First-principles data

Task: estimate the DFT (PBEsol) result for the band of the Hf-Cl stretch of Cl bonded to Hf (mixed with the torsion of OH bonded to Si; 2 modes per cell) at the reacting site after the step O-H* + HfCl4 → O-HfCl3* + HCl on a-SiO2 surface at a coverage of 4.1 OH/nm² (1.5 nm² cell) (remark: such values missed their lab check in r2SCAN+rVV10; one small patch, and a learned potential made the glass; the product may have lower forms; less sure, as it couples to atoms that were held).
Answer: harmonic wavenumber (intensity-weighted mean) 406 cm-1